Calculated properties

Formula, Space group, Case, Functional, Remark, E_surf [J/m²]
HfSiO4, I41/amd, (100) surface, r2SCAN+rVV10, -, 1.4
Zr15WO9N16, R3, (0001) surface, r²SCAN, may be polar, 1.8
Y7Ga16Pb, P6/mmm, (0001) surface, r²SCAN, -, 1.3
lead chloroiodide (PbICl), "P4/nmm, #129", (210) surface, r2SCAN+rVV10, -, 0.3
Cu2Ge2Te3, R-3m, (01-15) surface, r²SCAN, -, 0.2
Ba2Os2Cu4P5, I4/mmm, (001) surface, r²SCAN, -, 0.7
In4K, "I4/mmm, #139", (112) surface, r²SCAN, -, 0.5
La6Rh5, Pnnm, (101) surface, r²SCAN, -, 1.0
Li7ZnP, P3m1, (0001) surface, r²SCAN, -, 0.6
InHf2, "P63/mmc, #194", (10-13) surface, r²SCAN, -, 1.6
MgAg2Cl4, "Fd-3m, #227", (100) surface, r2SCAN+rVV10, -, 0.4
Pt3Bi2Sb, Cmcm, (190) surface, PBEsol, -, 0.8
TiCrNaO4, "P21/c, #14", (010) surface, r²SCAN, -, 1.0
GaBeCuSeS2, "Cc, #9", (010) surface, r2SCAN+rVV10, -, 0.6
TcMo3V4, "Pmmm, #47", (101) surface, r²SCAN, -, 2.9
Sc4CuAu3, Im-3m, (110) surface, r²SCAN, -, 1.3
ZnAl31As31Po, Cm, (111) surface, r²SCAN, may be polar, 0.8
IrPt7O15F, "P32, #145", (10-11) surface, r²SCAN, -, 1.5
ZrPbCa2O6, "P-1, #2", (1-10) surface, r²SCAN, -, 1.0
NbKTe2, "P31m, #157", (10-10) surface, r2SCAN+rVV10, -, 0.4
AuPd4Hf9, "P4/mmm, #123", (107) surface, r²SCAN, -, 1.7
thortveitite-type lutetium disilicate, -, (132) surface, r²SCAN, -, 1.4
K2Si4O9, P63/m, (10-11) surface, r²SCAN, perhaps lowered by a distortion, 1.4
AlGaHf2, "Amm2, #38", (102) surface, r²SCAN, -, 2.0
BiRuLi7, "P3m1, #156", (10-12) surface, PBEsol, -, 0.1
Heusler GaTiCo2, -, (110) surface, r²SCAN, -, 2.3
CdMg2Te3, "P42/mmc, #131", (101) surface, r2SCAN+rVV10, -, 0.2
Rb2Sc6Se6S3, P-31m, (0001) surface, r²SCAN, -, 0.2
AlAuY2, "Fm-3m, #225", (111) surface, r²SCAN, -, 1.1
K3LaF6, Ia-3, (111) surface, r2SCAN+rVV10, -, 0.3
Pb3Y8Bi5Te24, Cm, (001) surface, r2SCAN+rVV10, -, 0.1
Ta5C3N3, P-31m, (2-1-12) surface, r²SCAN, -, 1.9